| Crystal | Space group | System | Functional | Remark | Principal ⁶⁷Zn hyperfine value (smallest in size) [MHz] | Principal ⁶⁷Zn hyperfine value (middle in size) [MHz] | Principal ⁶⁷Zn hyperfine value (largest in size) [MHz] |
|---|---|---|---|---|---|---|---|
| zincite (ZnO) | - | zinc monovacancy adjacent to a magnesium dopant on a zinc site, charge +1, spin 3/2, about Cs symmetry, nucleus: Zn with 4 O at 1.94 to 2.00 Å, 2.0 Å from the atom with the most spin, mean of 2 alike, the lower in isotropic coupling's size of 2 such | HSE06 hybrid DFT | the isotropic part lacks core polarization | -5.44 | -5.93 | -7.51 |
| InGaZnO4 | P2/m | N on O's site next to N on O's site, Ga and Zn ordered in rows, charge +3, spin 1/2, on the O site with 2 Ga and 2 Zn at a mean 1.99 Å and the O site with 1 Ga and 3 In at a mean 2.15 Å, about Cs symmetry, nucleus: Zn with 3 O at 1.92 to 1.94 Å, 3.22 Å from the atom with the most spin, mean of 2 alike | HSE06 hybrid DFT | the isotropic part lacks core polarization | 2.12 | 3.17 | 6.19 |